DFT results

Compound	Symmetry	Case	Theory	Result
Hf3Zr2BSb3	P63/mcm	compare: elements	PBE	volume per atom (PBE) 19.87 Å³/atom; formation energy ΔEf at the Perdew–Burke–Ernzerhof level -0.683 eV/atom
RbMnFeS3	C2221	compare: mixture	PBE	volume per atom (PBE) 24.92 Å³/atom; formation energy ΔEf at the Perdew–Burke–Ernzerhof level -0.828 eV/atom; maximum atomic magnetic moment (PBE) 2.75 μB
ordered MoTe1.5Se0.5	R3m	compare: mixture	PBE	volume per atom (PBE) 27.83 Å³/atom; formation energy ΔEf at the Perdew–Burke–Ernzerhof level -0.364 eV/atom
Pb2S3	Pnma	compare: mixture	PBE	volume per atom (PBE) 29.91 Å³/atom; formation energy ΔEf at the Perdew–Burke–Ernzerhof level -0.294 eV/atom